Calculations on Pd₅Te₂ (space group C2/m) with GGA-PBEsol yield an average DOS within approximately ±0.4 eV of the Fermi level of 0.541 states/eV per atom.
With r2SCAN+SOC, we obtain for TaNbC2 (space group P-6m2) (remark: doubtful: the k-mesh, or the interpolation on it, may be too coarse) an average DOS within approximately ±0.4 eV of the Fermi level of 0.367 states/eV per atom.
Calculations on Ba substituting for Ca in CaNbRh (space group P4/nmm) (substituted fraction x = 1/8) with r²SCAN yield an average DOS within approximately ±0.4 eV of the Fermi level of 0.675 states/eV per atom.
Calculations on a neutral Mo vacancy in WMoGe2Si2 (space group P4/mmm) (24-atom cell) with GGA-PBEsol yield an average DOS within approximately ±0.4 eV of the Fermi level of 0.244 states/eV per atom.
With r2SCAN+rVV10, we obtain for a neutral Co antisite on the Al site (next to 8 Ru) in Al₈CoRu₇ (space group Cmmm) (32-atom simulation cell) an average DOS within approximately ±0.4 eV of the Fermi level of 0.681 states/eV per atom, a spin polarisation of the electronic states near the Fermi level of -0.84 %, a M_tot per cell of 3.71 Bohr magnetons and a highest spin magnetic moment among all atomic sites of 2.192 Bohr magnetons.
Calculations on NiRu₂ (space group Cmcm) with HSE yield an average DOS within approximately ±0.4 eV of the Fermi level of 0.817 states/eV per atom.
With v2-sregTM, we obtain for the neutral B interstitial in Al₃Ta₅ (space group Fmmm) (32-atom simulation cell) an average DOS within approximately ±0.4 eV of the Fermi level of 0.492 states/eV per atom.
With HSE, we obtain for CaCu₂O₃ (space group Pmmn) an average DOS within approximately ±0.4 eV of the Fermi level of 0.199 states/eV per atom.
With BLYP, we obtain for CaCo₄Sn₆ (space group I4̄2m) an average DOS within approximately ±0.4 eV of the Fermi level of 0.482 states/eV per atom.
With EV93, we obtain for a neutral Ba interstitial in BaScV2O8 (space group P-3m1) (36-atom cell) an average DOS within approximately ±0.4 eV of the Fermi level of 0.570 states/eV per atom, a spin polarisation of the electronic states near the Fermi level of -8.53 %, a M_tot per cell of 0.689 Bohr magnetons and a highest spin magnetic moment among all atomic sites of 0.070 Bohr magnetons.
With MS-B86bl, we obtain for W substituting for Ti (site 3 of 3) in B₆Ti₅ (space group Cmmm) (substituted fraction x = 1/20) (remark: doubtful: the average over energy may be far from the value at the Fermi level itself, and can even change the other way) an average DOS within approximately ±0.4 eV of the Fermi level of 0.402 states/eV per atom.
Calculations on HfO₂Sc₆Zr (space group Cm) with r²SCAN yield an average DOS within approximately ±0.4 eV of the Fermi level of 0.991 states/eV per atom, a G_H of 48.72 GPa, a modulus of elasticity (Hill average) of 123.9 GPa, a Sc₃ZrO–Sc₃HfO mixing energy (Cm endmembers as reference) of -0.468 meV atom⁻¹, a Poisson's ratio (Hill) of 0.272 and a longitudinal wave velocity of the polycrystalline aggregate of 5.587 km/s.
With HSE, we obtain for Zr substituting for Ti (6-fold site) in CoTi₂ (space group Fd3̄m) (substituted fraction x = 1/16) an average DOS within approximately ±0.4 eV of the Fermi level of 0.642 states/eV per atom.
With r2SCAN+SOC, we obtain for Ta substituting for Zr in Ru₇Si₆Zr₄ (space group Im3̄m) (substituted fraction x = 1/8) an average DOS within approximately ±0.4 eV of the Fermi level of 0.592 states/eV per atom.
Calculations on Cu₂GaTe₄Zn (space group I4̄2m) with GGA-PBEsol yield an average DOS within approximately ±0.4 eV of the Fermi level of 0.419 states/eV per atom.
Calculations on Co₃Si (space group P6₃/mmc) with OFR2 (remark: doubtful: a missing or small moment may come from starting with too little spin, or none) yield an average DOS within approximately ±0.4 eV of the Fermi level of 1.215 states/eV per atom.
With r2SCAN-L, we obtain for a neutral Rh vacancy defect in As₂LaRhRu (space group I4̄m2) (25-atom simulation cell) an average DOS within approximately ±0.4 eV of the Fermi level of 0.556 states/eV per atom.
Calculations on S substituting for P in CaPRh (space group P2₁3) (substituted fraction x = 1/8) with HISS yield an average DOS within approximately ±0.4 eV of the Fermi level of 0.207 states/eV per atom.
With rVV10, we obtain for Se substituting for P in AsHfPZr (space group P6̄m2) (substituted fraction x = 1/8) an average DOS within approximately ±0.4 eV of the Fermi level of 0.299 states/eV per atom.
With r²SCAN, we obtain for Cd substituting for Mg in Ga₃MgY₄ (space group P4/mmm) (substituted fraction x = 1/4) an average DOS within approximately ±0.4 eV of the Fermi level of 0.506 states/eV per atom.
With GGA-PBEsol, we obtain for La substituting for Ti in dititanium carbide (Ti₂C) (space group Fd3̄m) (substituted fraction x = 1/32) an average DOS within approximately ±0.4 eV of the Fermi level of 0.556 states/eV per atom.
Calculations on ordered Sn₀.₅Ge₀.₅ (space group Cm) with SOGGA yield an average DOS within approximately ±0.4 eV of the Fermi level of 0.162 states/eV per atom.
With HSE06+D3(BJ), we obtain for 1T-titanium(IV) selenide (remark: doubtful: the average over energy may be far from the value at the Fermi level itself, and can even change the other way) an average DOS within approximately ±0.4 eV of the Fermi level of 0.144 states/eV per atom.
Calculations on N₂₃OTa₁₂Y₆ (space group Cm) with HISS yield an average DOS within approximately ±0.4 eV of the Fermi level of 0.125 states/eV per atom.